Crystal; Case; Method; Remark; Result
the reaction CO2* → CO* + O* on Rh(211) precovered with 7.5 O per nm²; 1.07 nm² cell; harmonic transition-state theory on rev-vdW-DF2; "this method missed its lab check on clean surfaces' barriers; the barrier may be too high, as the path starts above the reactants' lowest state; the layer rearranges into a higher form than its reference, and a lower one may exist"; "lg(k_fwd/s⁻¹) at 200 °C -0.7; lg(k_fwd/s⁻¹) at 300 °C 1.3; lg(k_fwd/s⁻¹) at 400 °C 2.7; log10 of the backward rate constant in site⁻¹ s⁻¹ at 300 °C and unit coverages 7.1; log10 of the reactive sticking coefficient at 300 °C, neglecting site blocking by the layer -10.5"
formation of CH3C(CH3)OH* and H* from CH3CH(CH3)OH* on the Mo(110) slab with EtCp preadsorbed at a surface density of 2.3 nm⁻²; cell cross-section 1.75 nm^2; harmonic transition-state theory on r2SCAN+rVV10//rev-vdW-DF2; "the same calculation in rev-vdW-DF2 missed its lab check on clean surfaces' barriers; may be too fast, as any rise to the separated fragments isn't counted"; "lg(k_fwd/s⁻¹) at 200 °C -0.1; lg(k_fwd/s⁻¹) at 300 °C 2.1; lg(k_fwd/s⁻¹) at 400 °C 3.7; log10 of the reactive sticking coefficient at 300 °C, neglecting site blocking by the layer -9.0"
the reaction Al(C2H5)3* → Al(C2H5)2* + C2H5* on Al-terminated Al3Ti(110) precovered with 7.1 Br per nm²; 1.4 nm² cell; harmonic transition-state theory on RPBE//rev-vdW-DF2; "the surface itself rearranges; the layer has a lower arrangement that the search missed; the search may have missed a lower arrangement of the layer; may include a further rebuilding of the surface; only an estimate, as no saddle converged; may be too fast, as any rise to the separated fragments isn't counted; the reactant is unbound in this method, so this means little"; "lg(k_fwd/s⁻¹) at 200 °C -12.8; lg(k_fwd/s⁻¹) at 300 °C -8.7; lg(k_fwd/s⁻¹) at 400 °C -5.7"
reaction Al(dmap)* → Al* + dmap* on Al-terminated Ni2Al3(10-11); dmap: 1-dimethylamino-2-propoxide; harmonic transition-state theory on r2SCAN+rVV10//rev-vdW-DF2; "the same calculation in rev-vdW-DF2 missed its lab check on barriers; DFT didn't follow the whole path"; "lg(k_fwd/s⁻¹) at 200 °C 4.4; lg(k_fwd/s⁻¹) at 300 °C 5.9; lg(k_fwd/s⁻¹) at 400 °C 6.9; log10 of the backward rate constant in site⁻¹ s⁻¹ at 300 °C and unit coverages 2.9"
reaction O2* → 2 O* on Al/Cu-terminated η2-CuAl(001) (axes b < c < a); -; harmonic transition-state theory on RPBE//rev-vdW-DF2; "the saddle has no imaginary mode on a rigid slab; it probably has a faster way to split; the saddle is mainly another motion than the bond's breaking"; "lg(k_fwd/s⁻¹) at 200 °C 11.8; lg(k_fwd/s⁻¹) at 300 °C 11.9; lg(k_fwd/s⁻¹) at 400 °C 12.0; log10 of the backward rate constant in site⁻¹ s⁻¹ at 300 °C and unit coverages -20.9; log10 γ at 300 °C, γ = reaction probability per gas-surface collision 0.0"
SiCl2F* ⟶ SiCl2* + F* on the Si-terminated ZrSi2(021) surface (c < a < b); -; harmonic transition-state theory on r2SCAN+rVV10//rev-vdW-DF2; the same calculation in rev-vdW-DF2 missed its lab check on barriers; "lg(k_fwd/s⁻¹) at 200 °C 0.9; lg(k_fwd/s⁻¹) at 300 °C 2.9; lg(k_fwd/s⁻¹) at 400 °C 4.3; log10 of the backward rate constant in site⁻¹ s⁻¹ at 300 °C and unit coverages 1.6"
reaction Al(CH3CH(CH2)CH3)3I* + ZrI3* → Al(CH3CH(CH2)CH3)2I* + Zr(CH3CH(CH2)CH3)I3* on Al-terminated D023-ZrAl3(110); -; harmonic transition-state theory on r2SCAN+rVV10//rev-vdW-DF2; "the same calculation in rev-vdW-DF2 missed its lab check on barriers; an adsorbate has partly split"; "log10 of the site-normalized forward rate constant in s⁻¹ at unit coverages, 200 °C -1.3; log10 of the site-normalized forward rate constant in s⁻¹ at unit coverages, 300 °C 0.9; log10 of the site-normalized forward rate constant in s⁻¹ at unit coverages, 400 °C 2.4"
reaction TaH3(NH3)Cp2* → TaH3Cp2* + NH3* on N-terminated ε-TaN(10-11); -; harmonic transition-state theory on rev-vdW-DF2; "this method missed its lab check on barriers; an adsorbate's ring lies on the surface, and has nearly left its metal"; "lg(k_fwd/s⁻¹) at 200 °C 6.6; lg(k_fwd/s⁻¹) at 300 °C 7.8; lg(k_fwd/s⁻¹) at 400 °C 8.6; log10 of the backward rate constant in site⁻¹ s⁻¹ at 300 °C and unit coverages -7.4"
surface reaction NH3* + Cl* ⟶ NH2* + HCl* on the Si/Ti-terminated Ti5Si3(0001) slab; -; harmonic transition-state theory on rev-vdW-DF2; "this method missed its lab check on barriers; the program warned about an electronic state"; "log10 of the site-normalized forward rate constant in s⁻¹ at unit coverages, 200 °C -10.0; log10 of the site-normalized forward rate constant in s⁻¹ at unit coverages, 300 °C -5.9; log10 of the site-normalized forward rate constant in s⁻¹ at unit coverages, 400 °C -3.0; log10 of the backward rate constant in site⁻¹ s⁻¹ at 300 °C and unit coverages 9.5"
the reaction TaI5* + H* → TaI4* + HI* on Si-terminated TaSi2(10-12) precovered with 13.8 H per nm²; 1.53 nm² cell; harmonic transition-state theory on optB88-vdW//rev-vdW-DF2; "the same calculation in rev-vdW-DF2 missed its lab check on clean surfaces' barriers; the surface itself rearranges; the layer rearranges into a higher form than its reference, and a lower one may exist; only an estimate, as no saddle converged; may be too fast, as any rise to the separated fragments isn't counted"; "log10 of the site-normalized forward rate constant in s⁻¹ at unit coverages, 200 °C -7.5; log10 of the site-normalized forward rate constant in s⁻¹ at unit coverages, 300 °C -4.0; log10 of the site-normalized forward rate constant in s⁻¹ at unit coverages, 400 °C -1.5"
reaction Mo((CH3)3CN)2(N(CH3)2)2* → Mo(CH3C(CH2)(CH3)N)((CH3)3CN)(N(CH3)2)2* + H* on Si-terminated tetragonal MoSi2(112) precovered with 1.8 (CH3)3CN per nm²; cell cross-section 1.65 nm^2; harmonic transition-state theory on rev-vdW-DF2; "this method missed its lab check on clean surfaces' barriers; the surface itself rearranges; may be too fast, as any rise to the separated fragments isn't counted"; "lg(k_fwd/s⁻¹) at 200 °C -6.8; lg(k_fwd/s⁻¹) at 300 °C -3.3; lg(k_fwd/s⁻¹) at 400 °C -0.8; log10 of the reactive sticking coefficient at 300 °C, neglecting site blocking by the layer -17.3"
dissociation of adsorbed MoO2NBr into adsorbed MoO2Br and N on Mo/N-terminated β-Mo2N(001); -; harmonic transition-state theory on r2SCAN+rVV10//rev-vdW-DF2; the same calculation in rev-vdW-DF2 missed its lab check on barriers; "lg(k_fwd/s⁻¹) at 200 °C 2.6; lg(k_fwd/s⁻¹) at 300 °C 4.5; lg(k_fwd/s⁻¹) at 400 °C 5.8; log10 of the backward rate constant in site⁻¹ s⁻¹ at 300 °C and unit coverages 3.3"
reaction Al(N(CH3)2)(EtCp)* → Al(N(CH3)2)* + (EtCp)* on Al-terminated NiAl(100); -; harmonic transition-state theory on rev-vdW-DF2; "this method missed its lab check on barriers; an adsorbate's ring lies on the surface, and has nearly left its metal; the barrier may be far too high, as the top wasn't joined to the reactant; no saddle, as the path falls straight to the products"; "lg(k_fwd/s⁻¹) at 200 °C 5.5; lg(k_fwd/s⁻¹) at 300 °C 7.1; lg(k_fwd/s⁻¹) at 400 °C 8.2"
the reaction Pt(CH3)3(Cp)* → Pt(cyclo[CCHCHCHCH])(CH3)3* + H* on Si-terminated PtSi(011) (axes b < a < c) precovered with 3.8 CH3 per nm²; 1.58 nm² cell; harmonic transition-state theory on optB88-vdW//rev-vdW-DF2; "the same calculation in rev-vdW-DF2 missed its lab check on clean surfaces' barriers; may be too fast, as any rise to the separated fragments isn't counted"; "lg(k_fwd/s⁻¹) at 200 °C 3.7; lg(k_fwd/s⁻¹) at 300 °C 5.5; lg(k_fwd/s⁻¹) at 400 °C 6.8; log10 of the reactive sticking coefficient at 300 °C, neglecting site blocking by the layer -0.1"
reaction CO* → C* + O* on Ni-terminated δ-Ni2Si(100) (axes b < a < c) precovered with 5.7 CO per nm²; cell cross-section 1.05 nm^2; harmonic transition-state theory on r2SCAN+rVV10//rev-vdW-DF2; the same calculation in rev-vdW-DF2 missed its lab check on clean surfaces' barriers; "lg(k_fwd/s⁻¹) at 200 °C -9.4; lg(k_fwd/s⁻¹) at 300 °C -5.8; lg(k_fwd/s⁻¹) at 400 °C -3.2; log10 of the backward rate constant in site⁻¹ s⁻¹ at 300 °C and unit coverages 6.5; log10 of the reactive sticking coefficient at 300 °C, neglecting site blocking by the layer -7.8"
the reaction Ir(CH2CHCHCH2)(Cp)* → Ir(CH2CHCCH2)(Cp)* + H* on Ir(111) precovered with 1.9 (Cp) per nm²; 1.61 nm² cell; harmonic transition-state theory on optB88-vdW//rev-vdW-DF2; "the same calculation in rev-vdW-DF2 missed its lab check on clean surfaces' barriers; the layer has a lower arrangement that the search missed; may be too fast, as any rise to the separated fragments isn't counted"; "lg(k_fwd/s⁻¹) at 200 °C 9.4; lg(k_fwd/s⁻¹) at 300 °C 10.0; lg(k_fwd/s⁻¹) at 400 °C 10.4"
reaction Ru(PhEt)(chd)* → Ru(chd)* + PhEt* on Ru(10-15) precovered with 5.9 CO per nm²; 1.69 nm² cell, PhEt: ethylbenzene, chd: 1,3-cyclohexadiene; harmonic transition-state theory on r2SCAN+rVV10//rev-vdW-DF2; "the same calculation in rev-vdW-DF2 missed its lab check on clean surfaces' barriers; a bond is so stretched that an adsorbate may be little more than its pieces; an adsorbate's ring lies on the surface, and has nearly left its metal; may be too fast, as any rise to the separated fragments isn't counted"; "lg(k_fwd/s⁻¹) at 200 °C 11.6; lg(k_fwd/s⁻¹) at 300 °C 11.8; lg(k_fwd/s⁻¹) at 400 °C 12.0"
reaction Co(acac)3* → Co(CH3C(O)CHC(CH2)O)(acac)2* + H* on Co/Si-terminated CoSi(100) precovered with 20.5 Co per nm²; 1.56 nm² cell, acac: acetylacetonate; harmonic transition-state theory on optB88-vdW//rev-vdW-DF2; "the same calculation in rev-vdW-DF2 missed its lab check on clean surfaces' barriers; may be too fast, as any rise to the separated fragments isn't counted"; "lg(k_fwd/s⁻¹) at 200 °C 12.4; lg(k_fwd/s⁻¹) at 300 °C 12.6; lg(k_fwd/s⁻¹) at 400 °C 12.6; log10 γ at 300 °C, γ = reaction probability per gas-surface collision 0.0"
the reaction SiHN(CH2CH(CH3)(O))(CH3)2* → dmap* + SiH* on Ni(111); dmap: 1-dimethylamino-2-propoxide; harmonic transition-state theory on r2SCAN+rVV10//rev-vdW-DF2; the same calculation in rev-vdW-DF2 missed its lab check on barriers; "lg(k_fwd/s⁻¹) at 200 °C 10.6; lg(k_fwd/s⁻¹) at 300 °C 11.1; lg(k_fwd/s⁻¹) at 400 °C 11.4; log10 of the backward rate constant in site⁻¹ s⁻¹ at 300 °C and unit coverages 6.5"
decomposition of adsorbed Hf(HI)NI2 to adsorbed HfNI2 and adsorbed HI on Hf/N-terminated HfN(100); -; harmonic transition-state theory on optB88-vdW//rev-vdW-DF2; "the same calculation in rev-vdW-DF2 missed its lab check on barriers; freeing the products takes more than this barrier; a reactant or product has no intact minimum"; "lg(k_fwd/s⁻¹) at 200 °C 10.9; lg(k_fwd/s⁻¹) at 300 °C 11.2; lg(k_fwd/s⁻¹) at 400 °C 11.4"
CH3CHCH2N(CH3)CH3* → CH3N(CH3)CH2CHCH2* + H* step on the (101) face of Al/Cu-terminated θ-CuAl2; -; harmonic transition-state theory on rev-vdW-DF2; this method missed its lab check on barriers; "lg(k_fwd/s⁻¹) at 200 °C -1.3; lg(k_fwd/s⁻¹) at 300 °C 1.2; lg(k_fwd/s⁻¹) at 400 °C 2.9; log10 of the backward rate constant in site⁻¹ s⁻¹ at 300 °C and unit coverages 2.3"
dissociation of adsorbed SiH3N(CH3)2 into adsorbed SiH2N(CH3)2 and H on the Cl-covered, Si-terminated NiSi2(111) surface (8.7 Cl nm⁻²); cell cross-section 1.15 nm^2; harmonic transition-state theory on r2SCAN+rVV10//rev-vdW-DF2; "the same calculation in rev-vdW-DF2 missed its lab check on clean surfaces' barriers; the surface itself rearranges; the layer rearranges into a higher form than its reference, and a lower one may exist; may be too fast, as any rise to the separated fragments isn't counted"; "lg(k_fwd/s⁻¹) at 200 °C -2.9; lg(k_fwd/s⁻¹) at 300 °C -0.4; lg(k_fwd/s⁻¹) at 400 °C 1.4; log10 of the reactive sticking coefficient at 300 °C, neglecting site blocking by the layer -13.6"
step SiH2I2* → SiH2I* + I* on EtCp-precovered NiSi(111) (Ni/Si termination, 1.9 EtCp nm⁻²); cell cross-section 1.54 nm^2; harmonic transition-state theory on rev-vdW-DF2; this method missed its lab check on clean surfaces' barriers; "lg(k_fwd/s⁻¹) at 200 °C 11.7; lg(k_fwd/s⁻¹) at 300 °C 11.8; lg(k_fwd/s⁻¹) at 400 °C 11.9; log10 of the backward rate constant in site⁻¹ s⁻¹ at 300 °C and unit coverages 0.8; log10 of the reactive sticking coefficient at 300 °C, neglecting site blocking by the layer 0.0"
H loss from W(CH3)6* to give W(CH2)(CH3)5* and H* on the Si-terminated (112) facet of tetragonal-phase WSi2 already covered by 7.2 H adatoms per nm²; cell cross-section 1.24 nm^2; harmonic transition-state theory on r2SCAN+rVV10//rev-vdW-DF2; "the same calculation in rev-vdW-DF2 missed its lab check on clean surfaces' barriers; only an estimate, as no saddle converged; may be too fast, as any rise to the separated fragments isn't counted"; "lg(k_fwd/s⁻¹) at 200 °C 4.6; lg(k_fwd/s⁻¹) at 300 °C 5.9; lg(k_fwd/s⁻¹) at 400 °C 6.7"
the reaction AlH(CH3)2* → AlH(CH3)* + CH3* on Al-terminated Al3Ta(110) precovered with 5.7 I per nm²; 1.4 nm² cell; harmonic transition-state theory on rev-vdW-DF2; "this method missed its lab check on clean surfaces' barriers; an adsorbed state may be short-lived; the layer rearranges into a higher form than its reference, and a lower one may exist; only an estimate, as no saddle converged; further bonds break past the saddle"; "lg(k_fwd/s⁻¹) at 200 °C 8.2; lg(k_fwd/s⁻¹) at 300 °C 8.7; lg(k_fwd/s⁻¹) at 400 °C 9.1"
unimolecular surface reaction Me-amd* → CH3NC(CH3)NCH2* + H* over Cu(111); Me-amd: N,N'-dimethylacetamidinate; harmonic transition-state theory on RPBE//rev-vdW-DF2; -; "lg(k_fwd/s⁻¹) at 200 °C -0.5; lg(k_fwd/s⁻¹) at 300 °C 1.8; lg(k_fwd/s⁻¹) at 400 °C 3.4; log10 of the backward rate constant in site⁻¹ s⁻¹ at 300 °C and unit coverages 8.5"
reaction Ti(cyclo[CCHCHCHCH])(CH3)2(Cp)* → Ti(CH3)2(Cp)* + cyclo[CCHCHCHCH]* on Si/Ti-terminated C54-TiSi2(131) (axes a < b < c); -; harmonic transition-state theory on RPBE//rev-vdW-DF2; an adsorbate's ring lies on the surface, and has nearly left its metal; "lg(k_fwd/s⁻¹) at 200 °C 3.5; lg(k_fwd/s⁻¹) at 300 °C 5.3; lg(k_fwd/s⁻¹) at 400 °C 6.6"
Nb(CH3)3Cl2(a) → Nb(CH3)2Cl2(a) + CH3(a) on Si-terminated NbSi2(10-12) with 6.5 adsorbed CH3 per nm²; cell cross-section 1.53 nm^2; harmonic transition-state theory on RPBE//rev-vdW-DF2; "the surface itself rearranges; the barrier may be far too high, as the path may not begin at the reactant's lowest pose; the saddle has no imaginary mode on a rigid slab; the layer rearranges into a higher form than its reference, and a lower one may exist; may include a further rebuilding of the surface; may be too fast, as any rise to the separated fragments isn't counted; the reactant is unbound in this method, so this means little"; "lg(k_fwd/s⁻¹) at 200 °C -33.0; lg(k_fwd/s⁻¹) at 300 °C -25.9; lg(k_fwd/s⁻¹) at 400 °C -21.0"
elementary step MoBr2* + * → MoBr* + Br* on Mo5Si3(110) with Si termination; -; harmonic transition-state theory on RPBE//rev-vdW-DF2; -; "lg(k_fwd/s⁻¹) at 200 °C 0.9; lg(k_fwd/s⁻¹) at 300 °C 3.0; lg(k_fwd/s⁻¹) at 400 °C 4.4; log10 of the backward rate constant in site⁻¹ s⁻¹ at 300 °C and unit coverages 6.2"
splitting of an adsorbed CCHCHC molecule into 2 CHC adspecies on Al/Ru-terminated RuAl(110); -; harmonic transition-state theory on rev-vdW-DF2; this method missed its lab check on barriers; "lg(k_fwd/s⁻¹) at 200 °C 2.0; lg(k_fwd/s⁻¹) at 300 °C 4.0; lg(k_fwd/s⁻¹) at 400 °C 5.4; log10 of the backward rate constant in site⁻¹ s⁻¹ at 300 °C and unit coverages 6.4"